DFT results

According to r2SCAN+U, NiCO3 (space group Pnma) has a theoretical smallest direct band-gap energy E$_g$,dir of 3.74 eV.

At the hybrid DFT (HSE06) level, C$_{18}$H$_{18}$S$_4$ (space group P2$_1$/c) shows a theoretical smallest direct band-gap energy E$_g$,dir of 2.92 eV and a theoretical E$_g$ (with SOC) of 2.92 eV.

According to hybrid DFT (HSE06), NaCuZr2Se5 (space group Cmcm) has a theoretical smallest direct band-gap energy E$_g$,dir of 1.16 eV and a theoretical E$_g$ (with SOC) of 1.05 eV.

According to hybrid DFT (HSE06), C$_7$H$_{14}$N$_4$O$_3$ (space group P-1) has a theoretical smallest direct band-gap energy E$_g$,dir of 4.36 eV and a theoretical E$_g$ (with SOC) of 4.34 eV.

At the hybrid DFT (HSE06) level, Sr$_2$GaIrO$_6$ (space group P2$_1$/c) shows a theoretical smallest direct band-gap energy E$_g$,dir of 1.49 eV.

At the hybrid DFT (HSE06) level, K$_3$RuO$_4$F (space group I4/mcm) shows a theoretical smallest direct band-gap energy E$_g$,dir of 2.73 eV.

According to hybrid DFT (HSE06), K$_2$CaCd$_2$O$_4$ (space group C2/m) has a theoretical smallest direct band-gap energy E$_g$,dir of 2.66 eV and a theoretical E$_g$ (with SOC) of 2.59 eV.

According to r2SCAN+rVV10, CsErGeSe3 (space group P21/m) (remark: 4f levels left out) has a theoretical smallest direct band-gap energy E$_g$,dir of 1.27 eV.

According to r2SCAN+U+rVV10, RbLiFeBr$_4$ (space group I-4) has a theoretical smallest direct band-gap energy E$_g$,dir of 2.81 eV.

According to hybrid DFT (HSE06), Pb4InSb3O13 (space group R3m) has a theoretical smallest direct band-gap energy E$_g$,dir of 2.70 eV, a theoretical E$_g$ (with SOC) of 2.25 eV and a theoretical E$_g$^dir (with SOC) of 2.58 eV.

According to hybrid DFT (HSE06), Cs2GeF4 (space group P21/m) has a theoretical smallest direct band-gap energy E$_g$,dir of 5.90 eV and a theoretical E$_g$ (with SOC) of 5.84 eV.

According to hybrid DFT (HSE06), FeP4 (space group C2/c) has a theoretical smallest direct band-gap energy E$_g$,dir of 1.61 eV and a theoretical E$_g$ (with SOC) of 1.59 eV. When FeP4 (monoclinic, P21/c) is measured, the band gap is 0.32 eV (300 K, thermal gap, twice the resistivity activation energy, resistivity vs temperature).

According to hybrid DFT (HSE06), LiTaIrGa (space group F-43m) has a theoretical smallest direct band-gap energy E$_g$,dir of 2.09 eV, a theoretical E$_g$ (with SOC) of 1.39 eV and a theoretical E$_g$^dir (with SOC) of 1.99 eV.

According to r2SCAN+U, Fe$_2$ScF$_9$ (space group P-3m1) has a theoretical smallest direct band-gap energy E$_g$,dir of 4.38 eV.

According to hybrid DFT (HSE06), CuTiF$_6$ (space group C2/c) has a theoretical smallest direct band-gap energy E$_g$,dir of 4.69 eV.

At the hybrid DFT (HSE06) level, Sr$_3$CaIr$_2$O$_9$ (space group P2$_1$/c) shows a theoretical smallest direct band-gap energy E$_g$,dir of 0.76 eV.